Calculated properties

We ran RPBE//r²SCAN+rVV10 on H adsorbed on clean Ru(0001), coverage 1.3 nm⁻² (surface area of 0.76 nm² per cell) (remark: r2SCAN+rVV10 missed its lab check on level shifts) and found that its φ is 4.82 eV and its work function change relative to the unmodified surface is 0.02 eV. We ran rev-vdW-DF2 on the decomposition of surface-bound Al(CH$_3$CH(CH$_2$)CH$_3$)(C5H5) into adsorbed Al(CH$_3$CH(CH$_2$)CH$_3$) and cyclopentadienyl fragments on the (110) face of IrAl terminated by aluminum and iridium (remark: this method puts whole depositions too far uphill) and found that its reaction energy for separately adsorbed reactants and products is 0.10 eV. We ran scalar-relativistic Hartree-Fock on a pair of neutral P and Mo atoms in vacuum (lowest-lying state found, central collision (b = 0), energy in the centre-of-mass frame) (remark: not checked against measurements) and found that its distance of closest approach at 1000 eV is 0.530 Å and its distance of closest approach at 3000 eV is 0.3586 Å. When a pair of neutral Cl and Ba atoms in vacuum (lowest electronic state found, positive when Ba carries the partial positive charge) is calculated with scalar-relativistic r²SCAN, the dipole moment at a separation of 1.2 Å is 1.37 D, the dipole moment at a separation of 1.3 Å is 1.31 D, the dipole moment at a separation of 1.4 Å is 0.14 D, the dipole moment at a separation of 1.5 Å is -2.08 D, the dipole moment at a separation of 1.6 Å is -1.29 D and the dipole moment at a separation of 1.8 Å is 0.28 D. We ran DFT-HSE06 on copper at the hafnium position in monoclinic HfO$_2$ [P2$_1$/c, monoclinic] (remark: this method missed its lab check) and found that its lowest thermodynamically stable charge state is -3 e. We ran LAK on r²SCAN geometries on a Zn atom (bonded to 3 O; to 4 O without the defect; 1.73 Å from the defect) at an O vacancy (charge 0; the missing O was bonded to 1 In, 1 Ga and 2 Zn; nearest metals Ga at 1.7 Å, Zn at 1.7 Å, In at 2.6 Å, Zn at 2.8 Å and Ga at 3.7 Å) in a-InGaZnO$_4$ (cooling rate 3 K/ps) (remark: such values missed their lab check; a learned potential made the glass) and found that its ⁶⁷Zn C_Q is 17.7 MHz. When the reaction Co(Me-amd)2(g) + SiH3CH3(g) → CoSi(s) + HMe-amd(g) + CH3NCNCH3(g) + C2H4(g) + 2 H2(g) (HMe-amd: N,N'-dimethylacetamidine, Me-amd: N,N'-dimethylacetamidinate) is calculated with ωB97M-V with measured sublimation enthalpies and rev-vdW-DF2's formation energy of the solid (remark: this method missed its lab check), the heat of reaction at 298 K (ΔH) is 0.06 eV. We ran RPBE//rev-vdW-DF2 on the dissociation of adsorbed CH$_3$CHC(O)CHCHCHC into adsorbed CH$_2$CHC(O)CHCHCHC and H on Rh(111) and found that its intrinsic activation energy of the surface step, from the adsorbed reactant is 0.80 eV. We ran r²SCAN+rVV10 on the reaction BH2* → BH* + H* (decomposition of an adsorbed fragment; the group's H moves to a surface Ge atom that is bonded to its site, and its B atom bonds to a surface Ge atom that is bonded to its site) at neighbouring atoms of two dimers in one row (Ge-BH2 and Ge-H) on Ge(001)-(2×1) with no spectator adsorbates around the reaction site (A = 2.56 nm² per surface cell) (remark: not checked against measurements; other bonds change too; the surface rearranged as it relaxed) and found that its reaction energy is 0.29 eV. We ran CCSD(T)//ωB97X-D3(BJ) on the gas-phase dissociative ionization e⁻ + AlCp → Al + Cp⁺ + 2 e⁻ (remark: not checked against measurements) and found that its thermochemical onset at 0 K is 12.40 eV. We ran r²SCAN ΔSCF on an N atom (bonded to 5 Ti at 2.07 to 2.19 Å and 1 La at 2.85 Å; bonded to the added La; in the electrode's outer plane against the amorphous HfO2) at La on Hf's site (2.9 Å into the amorphous HfO2 from the electrode's outer plane) in a stack of junction of amorphous HfO$_2$ and amorphous SiO$_2$ between TiN(001) slabs with its oxygen content raised by 1.7 atoms per square nanometer (remark: atoms' shifts narrowly missed their lab check; one small model of the interface; includes a wider rearrangement of the stack) and found that its ΔBE (N 1s, same atom, with defect minus without) is -0.06 eV. We ran DFT-r2SCAN on a zinc interstitial in ferroelectric orthorhombic ZrO$_2$ (remark: this charge state isn't settled) and found that its d$_{min}$(Zn–O), q = -1 is 2.00 Å and its d$_{min}$(Zn–O), q = -2 is 2.00 Å. When interstitial Os in diamond cubic Si [Fd-3m] (net spin 1 μB at charge +1 and 2 μB at charge 0) is calculated with DD-r²SCAN (remark: from an extrapolated curve; such barriers missed their lab check, and real ones can be far lower), the classical hole trapping barrier from configuration-coordinate potential energy curves, defect charge 0 before capture is 0.92 eV. When a regular Ga-O bond near the interface of amorphous Al2O3 on amorphous InGa3Zn2O8 (0.9 Å into the amorphous InGa3Zn2O8 from interface 2, total charge 0, reaction: Ga-O + H2 → Ga-H + H-O) is calculated with DFT-r2SCAN (remark: one path at one site in one model; not checked against measurements), the E$_{TS}$ − E$_{IS}$ is 0.96 eV, the reverse barrier is 0.29 eV and the energy change of the reaction (products minus reactants) is 0.67 eV. We ran rev-vdW-DF2 on CH$_3$NHCCH(a) → CH$_3$NCCH(a) + H(a) on CoAl(110)-Al/Co and found that its transition-state N–H bond length for the bond being broken is 1.44 Å, its imaginary frequency of the transition state (magnitude, rigid slab) is 1311 cm⁻¹, its net adsorbate charge at the transition state from Bader analysis is -1.15 e and its ZPE difference between transition state and initial state is -0.21 eV. We ran rev-vdW-DF2 on the band of the N-N stretch of NH2 bonded to Hf and N (mixed with the wag of NH2 bonded to Hf and N; one mode per cell) at the reacting site after the step O-HfCl3* + N2H4 → O-HfCl2(NHNH2)* + HCl (earlier: HfCl4 binds at O-H and loses Cl as HCl) on (101)-oriented alpha-cristobalite SiO$_2$ with 4.9 Q3 Si-OH surface sites per nm² (in-plane cell area of 1.6 nm²) (remark: the product may have lower forms) and found that its average length of the stretching bonds is 1.449 Å. When polar orthorhombic (Pca21) Hf0.5Zr0.5O2 with Yb on 6.25% of the cation sites and compensating vacancies on 1.56% of the O sites (stress-free, one quasi-random Hf15Zr15Yb2O63 cell) is calculated with DFT-PBEsol (remark: not checked against measurements), the average high-frequency dielectric constant ε$_∞$ is 5.24. When hydrogen atoms inserted at random interstitial positions in Mo [Im-3m, cubic] (3.0 defects per 100 lattice sites) is calculated with DFT-PBEsol, the minimum interatomic distance r$_{min}$ for H-H pairs is 2.71 Å, the d$_{min}$(H–Mo) is 1.82 Å and the minimum interatomic distance r$_{min}$ for Mo-Mo pairs is 2.61 Å. When the gas-phase reaction HfCl4 + H2O → HfCl3(OH) + HCl is calculated with r²SCAN-D4//PBE0-D3(BJ) (remark: not checked against measurements), the heat of reaction at 298 K (ΔH, negative if exothermic) is 12.7 kJ mol⁻¹. When the reaction O-H* + MoCp2H2 → O-MoH2(C5H5)* + CpH (MoCp2H2 = bis(cyclopentadienyl)dihydridomolybdenum) at a full inhibitor layer of acetylacetone (enol) (bound by Hacac + OH* → C5H7O2* + H2O; 3.6 per nm²) on amorphous Al2O3 with 7.2 OH per nm² (1.11 nm² cell, gas at 10 Pa) is calculated with transition-state theory on r²SCAN+rVV10 (remark: not checked against measurements; from a constrained structure, not a true saddle; one patch of a glass that a learned potential made; the final products' energy is unknown; the slab has a lower form; with estimated vibrations), the common logarithm of the net per-site reaction rate in s⁻¹ at 150 °C, competition from other reactions ignored is -50.6, the common logarithm of the net per-site reaction rate in s⁻¹ at 250 °C, competition from other reactions ignored is -41.1 and the common logarithm of the net per-site reaction rate in s⁻¹ at 350 °C, competition from other reactions ignored is -34.6. We ran r²SCAN ΔSCF on an O atom (bonded to 2 Ti at 1.92 to 2.09 Å and 1 Zr at 2.03 Å; 2.5 Å from the defect's centre; 1.8 Å into the amorphous ZrO2 from the electrode's outer plane) at interstitial O (1.7 Å into the amorphous ZrO2 from the electrode's outer plane) in a stack of TiN(001)/amorphous ZrO$_2$/TiN(001) with an excess of 5.2 O atoms nm⁻² (remark: atoms' shifts narrowly missed their lab check; one small model of the interface; includes a wider rearrangement of the stack; atoms move off their sites; the shift's zero is unsure by a few tenths of an eV) and found that its O 1s binding energy minus its average over sites 3 to 5.5 Å from the metal in amorphous ZrO$_2$ without the defect is -0.44 eV. When the gas-phase dissociation ZnMe(SMe) → Zn(SMe) + CH3 is calculated with PBE0-D3(BJ)//ωB97X-D3(BJ) (remark: not checked against measurements), the BDE(0 K) is 2.99 eV. When Hf$_{0.5}$Zr$_{0.5}$O$_2$ (polar orthorhombic Pca2₁) doped with Sc on 6.25% of the cation sublattice and charge-balanced by vacancies on 1.56% of O sites ((001) film, +2% biaxial strain, Hf$_{15}$Zr$_{15}$Sc$_2$O$_{63}$ SQS cell, homogeneous polarization switching with polar and spacer layers interchanged) is calculated with r²SCAN+rVV10, the average anion displacement relative to the cations is 0.499 Å and the mean effective charge of an anion over its switching displacement is -1.88 e. We ran ωB97M-V//ωB97X-D3(BJ) on loss of CO from gas-phase Fe(CO)$_4$⁺ to form Fe(CO)$_3$⁺ (remark: not checked against measurements; unsure, as CCSD(T) disagrees; a ground state's spin is unsure) and found that its dissociation energy D_0 is 0.93 eV. When H_i near the pseudomorphic Si$_{0.5}$Ge$_{0.5}$/Si(001) interface (0.0 Å into the Si from interface 1, bonded to 1 Ge + 1 Si at charge +1, bonded to 1 Si at charge -1) is calculated with DFT-HSE06 (remark: one site in one model; a metastable level; this method missed its lab check), the Fermi level position above the Si$_{0.5}$Ge$_{0.5}$ VBM where the stable charge state changes between +1 and 0 is 0.46 eV, the E$_c$ − E(+1/0), Si$_{0.5}$Ge$_{0.5}$ is 0.28 eV, the defect level (+1/0) above E$_V$ of silicon is 0.97 eV and the (+1/0) charge transition level below the CBM of Si is 0.16 eV. We ran r²SCAN+rVV10 on the etch step *CuCl + *Cl → CuCl2(g) (the Cu is an adatom, and takes Cl from the terrace) on Cu(100) with 5.9 Cl/nm² on the terrace (surface area of 1.01 nm² per cell) (remark: the open-shell product is less sure) and found that its ZPVE correction to the reaction energy to the isolated products is -0.03 eV. We ran PBE0-D3(BJ)//ωB97X-D3(BJ) on scission of the bond to H in gaseous CF$_3$CF=CH$_2$ yielding CF$_3$CFCH (parent molecule: 2,3,3,3-tetrafluoropropene) (remark: not checked against measurements) and found that its BDE(0 K) is 4.79 eV. When the aqueous cleavage of the As-O bond of As(OH)2-OAs(OH)2 (a cluster model of the native oxide of a III-V compound of As) by HF (3 additional explicit water molecules, 1 M etchant, associative mechanism, second alternative to the lowest pathway found) is calculated with ωB97M-V/C-PCM//B3LYP-D4 (remark: this method missed its lab check), the largest free energy barrier at 25 °C measured from the reactants or any preceding minimum is 80.3 kJ mol⁻¹. We ran r²SCAN+rVV10 on a nitrogen vacancy located in the (21-30) 180° domain wall of wurtzite-structure GaN (array of kinks spaced 2.5 cells apart on an IDB*, wall moves as the kinks move, defect of charge +1, wall area 87 Å²/defect) (remark: not checked against measurements; uncorrected for its images' field, which can attract the wall) and found that its defect binding energy at the domain wall, where positive values favor binding is 0.315 eV and its unsigned energy difference of the defect between the two domains is 0.000 eV. We ran a collision-limit estimate on PBE0-D3(BJ) with Lindemann falloff on the gas-phase reaction Hf(N(CH3)2)4 → Hf(N(CH3)2)3(CH3N) + CH3 (remark: not checked against measurements) and found that its log10 of the upper-bound first-order rate constant (s⁻¹) at 300 °C under 100 Pa of N$_2$ is -11.1. We ran PBE0-D3(BJ)//ωB97X-D3(BJ) on the gas-phase dissociative ionization e⁻ + RuMeCl → RuMe⁺ + Cl + 2 e⁻ (remark: not checked against measurements; a ground state's spin is unsure) and found that its thermochemical onset at 0 K is 11.16 eV. When the reaction CCHCHCCHC* → CCHCHC* + CHC* on Si-terminated C54-TiSi2(111) is calculated with harmonic transition-state theory on RPBE//rev-vdW-DF2 (remark: the surface itself rearranges), the log10 of the forward rate coefficient in s⁻¹ at 200 °C is -5.7, the log10 of the forward rate coefficient in s⁻¹ at 300 °C is -2.3, the log10 of the forward rate coefficient in s⁻¹ at 400 °C is 0.1 and the lg(k$_{rev}$/s⁻¹) at 300 °C, site-normalised, unit coverages is 3.2.